Rb2Pd3S4 (Fddd)
functional: LAK
hole effective mass m_h* harmonically averaged over directions: 4.568 m0

HfZrSn4S12, freestanding sheet, +1% uniaxial strain along the shortest lattice vector
functional: PBE
hole effective mass m_h* harmonically averaged over directions: 0.404 m0
energy relative to the unstrained structure: 0.712 meV atom⁻¹
uniaxial stress (tension positive): 0.673 N/m

CuHgSBr (Pmma), +3% biaxial strain in the (100) plane, other dimensions held
functional: PBE
remark: doubtful
hole effective mass m_h* harmonically averaged over directions: 1.104 m0

Pb6SeTe5 (P2/m)
functional: PBE
remark: doubtful
hole effective mass m_h* harmonically averaged over directions: 0.115 m0

HfSi2O6 (C222, No. 21), -2.4% biaxial (100) strain at constant perpendicular cell length
functional: PBE
remark: doubtful
hole effective mass m_h* harmonically averaged over directions: 1.853 m0
energy relative to the unstrained structure: 14.22 meV atom⁻¹

W3MoS8 (Imm2, No. 44), under biaxial strain of +0.8% in the (010) plane
functional: PBE+D3(BJ)
hole effective mass m_h* harmonically averaged over directions: 0.633 m0
energy relative to the unstrained structure: 1.880 meV atom⁻¹
half-trace of the in-plane stress tensor (compression negative): 2.313 GPa

ZnSe (zinc selenide), under uniaxial strain of -2.4% in the [110] direction
functional: PBE
hole effective mass m_h* harmonically averaged over directions: 0.223 m0
energy relative to the unstrained structure: 3.488 meV atom⁻¹
uniaxial normal stress (compression negative): -1.868 GPa
experiment: unstrained ZnSe (zincblende, F-43m): hole mass 0.6 m_e

ScAlO3 (scandium aluminate) (R32, No. 155), +1.5% biaxial (11-20) strain at constant perpendicular cell length
functional: PBEsol
remark: doubtful
hole effective mass m_h* harmonically averaged over directions: 1.817 m0

BiInS2Te (Imm2, No. 44), 4 GPa
functional: PBE
remark: doubtful
hole effective mass m_h* harmonically averaged over directions: 1.337 m0

cobalt blue (CoAl2O4), under uniaxial strain of -1.2% in the [110] direction
functional: LDA
remark: doubtful
hole effective mass m_h* harmonically averaged over directions: 3.799 m0

GeBiSbTe4 (R-3m, No. 166), under uniaxial strain of +1% in the [1-100] direction
functional: r2SCAN+rVV10
hole effective mass m_h* harmonically averaged over directions: 0.081 m0

Ca2ZrHfO6 (Fm-3m), on the lattice of Sr2ZrHfO6
functional: PBE+rVV10L
hole effective mass m_h* harmonically averaged over directions: 1.292 m0

SrHfO3 (strontium hafnate) (Imma, No. 74), under biaxial strain of +1.5% in the (001) plane
functional: PBE
remark: doubtful
hole effective mass m_h* harmonically averaged over directions: 2.187 m0

Ba2BiNbO6 (Pmm2, No. 25)
functional: PBEsol
remark: doubtful
hole effective mass m_h* harmonically averaged over directions: 0.994 m0

B2S2Te (I4_1md, No. 109), 1.5 GPa
functional: mBJ
hole effective mass m_h* harmonically averaged over directions: 0.934 m0

Ga2SeS (P3m1, No. 156), under biaxial strain of -1.5% in the (0001) plane
functional: PBE+D3(BJ)
hole effective mass m_h* harmonically averaged over directions: 0.339 m0
energy relative to the unstrained structure: 4.336 meV atom⁻¹
half-trace of the in-plane stress tensor (compression negative): -1.914 GPa